First-principles data

## Pb3ZrTi2O9 (space group Pm, no. 6), +0.75% equibiaxial strain in (001)
revPBE results
computed Eg: 2.05 eV

## ReMn5Pt2 (space group Amm2, no. 38)
MACE-MPA-0 (machine-learned potential) results
compression modulus: 123 GPa

## CuNbO3 (space group R3c, no. 161)
SevenNet-l3i5 (machine-learned potential) results
E_f: -1.80 eV per atom

## Sn2GeTe3 (space group P-3m1, no. 164), uniaxial strain ∥ [1-100]: +1.2%
GGA-PBE results
computed Eg: 0.17 eV